Simulation summary

With HSE06-D3(BJ)//r2SCAN+rVV10, we obtain for the etch step *Hf + *OH + HCl(g) → *Hf-Cl + H2O(g) (HCl turning OH into H2O) on OH-terminated a-HfO2, 6.7 OH/nm² (1.19 nm² supercell) (remark: not checked against measurements; a better way to the gas may need less; one patch of a glass that a learned potential made) an energy to desorb the gaseous product of 1.06 eV.
Calculations on the etch step *Zr + *NH2 + HF(g) → *Zr-F + NH3(g) (HF turning NH2 into NH3; once the site has reacted with 2 HF) on clean ZrN(100) slab (1.36 nm² supercell) with rev-vdW-DF2//r2SCAN+rVV10 (remark: not checked against measurements; a better way to the gas may need less) yield an energy to desorb the gaseous product of 1.62 eV.
Calculations on the reaction O-V(NMe2)3* → O-V(NMe2)(NMeCH2)* + HNMe2 (hydrogen transfer between ligands; following O-H* + V(NMe2)4 → O-V(NMe2)3* + HNMe2; the grafted V is bonded to one O of the surface) on hydroxylated α-cristobalite SiO2(101) with 4.9 single silanols per nm² (1.63 nm² supercell) with ωB97M-V//r2SCAN+rVV10 with a CCSD(T) cluster correction (remark: not checked against measurements; the reference surface isn't in its lowest form) yield a desorption energy of the volatile product of 0.98 eV.
Calculations on the etch step *Ga + *NH2 + HF(g) → *Ga-F + NH3(g) (HF turning NH2 into NH3; once the site has reacted with 1 HF) on GaN(10-10) surface with one terminal Ga-F bond per top-layer Ga and one terminal N-H bond per top-layer N (cell area 0.99 nm²) with HSE06-D3(BJ)//r2SCAN+rVV10 (remark: not checked against measurements; a better way to the gas may need less; includes a rearrangement after desorption) yield an E_des of the gaseous product of 0.71 eV.
With rev-vdW-DF2//r2SCAN+rVV10, we obtain for the etch step *RuF3 + *F → RuF4(g) (the Ru is an adatom, and takes F from the terrace) on Ru(10-10) at a terrace loading of 1.1 F/nm² (0.92 nm² supercell) (remark: not checked against measurements; its electronic state is in doubt; r2SCAN+rVV10's magnetism here may be an artefact; the open-shell product is less sure) an energy to desorb the gaseous product of 5.37 eV and an energy cost of releasing the gaseous product from its lowest adsorbed form found of 5.51 eV.
Calculations on the reaction CH3* + H* → CH4(g) (recombinative desorption) at facing atoms of two dimer rows (Si-CH3 and Ge-H) on otherwise clean Si(001)-(2×1) (cell area 2.36 nm²) with r2SCAN+rVV10 (remark: not checked against measurements; a bare dimer is flat rather than buckled in some state; a structure isn't fully relaxed; includes a rearrangement after desorption) yield an energy of desorption of the volatile reaction product of -0.34 eV.
With rev-vdW-DF2//r2SCAN+rVV10, we obtain for the etch step *Ti + *OH + HF(g) → *Ti-F + H2O(g) (HF turning OH into H2O; once the site has reacted with 1 HF) on clean rutile TiO2(110) surface (1.15 nm² supercell) (remark: not checked against measurements; a better way to the gas may need less; sensitive to the slab's thickness) an energy to desorb the gaseous product of 1.49 eV.
With RPBE//r2SCAN+rVV10, we obtain for the reaction O-H* + Zr(NEt2)4 → O-Zr(NEt2)3* + HNEt2 (first ligand exchange) on hydroxylated monoclinic ZrO2(-111), with 4.5 bridging OH per nm² (1.33 nm² cell) (remark: not checked against measurements; includes a rearrangement after desorption) an energy of desorption of the volatile reaction product of -1.41 eV.
Calculations on the etch step (*Si)2(*SiH)Si• + Cl2(g) → (*Si)2(*SiH)SiCl + Cl(g) (the dangling bond taking Cl from Cl2) on hydrogen-passivated Si(100)-2×1 surface with one hydrogen atom on each dimer atom (cell area 1.18 nm²) with HSE06-D3(BJ)//r2SCAN+rVV10 (remark: not checked against measurements; other bonds change too) yield an E_des of the gaseous product of 1.90 eV.
With HSE06-D3(BJ)//r2SCAN+rVV10 with a ωB97M-V cluster correction, we obtain for the etch step (*N)2(*NH)SiCl + HCl(g) + H2O(g) → (*N)(*NH)SiCl2 + *NH + H2O(g) (HCl breaking the Si-N back bond (to *N), with H2O as the proton's relay) on β-Si3N4(0001) with NH2 and NH coverages of 6.0 and 6.0 nm⁻² (cell area 1.50 nm²) (remark: not checked against measurements; a better way to the gas may need less) an E_des of the gaseous product of 0.46 eV.
Calculations on the etch step (*Ge)(*GeH)2Ge• + Cl2(g) → (*Ge)(*GeH)2GeCl + Cl(g) (the dangling bond taking Cl from Cl2) on Ge(110):H (1 H per top Ge) (cell area 1.36 nm²) with r2SCAN+rVV10 (remark: not checked against measurements; other bonds change too) yield an E_des of the gaseous product of 1.55 eV.
With RPBE//r2SCAN+rVV10, we obtain for the etch step (*NH)(*O)SiF2 + HF(g) + HF(g) → (*NH)SiF3 + *OH + HF(g) (HF breaking the Si-O back bond, with a second HF as the proton's relay; once the site has reacted with 1 HF) on amorphous Si2N2O surface bearing 1.7 NH2 groups, 3.4 OH groups and 3.4 NH groups per square nanometer (at the Si that loses its 1.62 Å bond, starting from F at 1.58 and 1.60 Å, O at 1.62 Å and N at 1.68 Å, 1.18 nm² surface cell) (remark: not checked against measurements; a better way to the gas may need less; its edge-sharing tetrahedra may be unusually reactive; one patch of a glass that a learned potential made; one site of one small amorphous model; the surface is metastable, as it has a lower form) an E_des of the gaseous product of 0.28 eV.
Calculations on the reaction Zn(CH3)2(g) + H* → ZnCH3* + CH4(g) (exchange with a surface group; the molecule's C atom bonds to the surface group's H atom, and the rest of the molecule stays on the surface) at a surface P atom on H-covered InP(001)-2×2 (one hydrogen atom per dimer, 1.39 nm² surface cell) with r2SCAN+rVV10 (remark: not checked against measurements) yield a desorption energy of the volatile product of 0.14 eV.
With HSE06-D3(BJ)//r2SCAN+rVV10, we obtain for the ligand transfer Cl* + HI → I* + HCl, which hands I to a top Cu atom (originally bonded to 3 Cl) on CuCl(110) (1.60 nm² cell) (remark: not checked against measurements; includes a rearrangement after desorption; the whole slab distorted, so it may not be the real surface) an energy to desorb the gaseous product of -0.43 eV.
With r2SCAN+rVV10, we obtain for the reaction O-H* + (O)2InMe* → (O)3In* + CH4 (later ligand exchange; following O-H* + InMe3 → O-InMe2* + CH4 and then O-H* + O-InMe2* → (O)2InMe* + CH4; the grafted In is bonded to three O of the surface) on hydroxylated bixbyite In2O3(111), with 3.4 bridging OH per nm² (1.78 nm² cell) (remark: not checked against measurements; charge probably enters the slab's conduction band, so it's sensitive to the k-mesh and method; may be largely strain) a desorption energy of the volatile product of 0.24 eV.
With r2SCAN+rVV10, we obtain for the ligand transfer F* + SiCl2(CH3)2 → Cl* + SiFCl(CH3)2, which hands Cl to the added Ga atom (originally bonded to 6 F) on GaF3(01-12) + 1 GaF3 unit (2.01 nm² supercell) (remark: not checked against measurements; includes a rearrangement after desorption; the product has a lower form) an energy to desorb the gaseous product of -0.09 eV.
With RPBE//r2SCAN+rVV10, we obtain for the etch step *WOCl2 + *Cl → WOCl3(g) (the W is an adatom, and takes Cl from the terrace) on W(110) with 5.3 Cl per nm² on its terrace (1.13 nm² cell) (remark: not checked against measurements; the open-shell product is less sure) an energy to desorb the gaseous product of 2.59 eV.